Within r2SCAN+rVV10, a C atom (bonded to 3 H and N; C-N 1.45 Å) of intact adsorbed Zr(NMe2)4 on hydroxylated monoclinic ZrO2(-111), with 4.5 bridging OH per nm² (coverage 0.75 per nm²) (remark: a bond of the surface opens) is found to have a min. C-H bond distance of 1.10 Å, a maximum C–H bond length of 1.11 Å and a height h above the top non-H atom of the adsorbate-free slab of 3.9 Å.

A C atom (bonded to 3 H and N; 5.7 Å above the adsorbate-free surface's top heavy atom; one of 5 alike) of intact adsorbed HfCp(NMe2)3 on fluorinated monoclinic HfO2(-111), with 18.3 F per nm² (coverage 0.76 per nm²) was studied in r2SCAN+rVV10 (remark: the surface is metastable, as it has a lower form; a bond of the surface opens), where its min. C-H bond distance equals 1.09 Å, its maximum C–H bond length equals 1.10 Å and its length of the C–N bond equals 1.45 Å.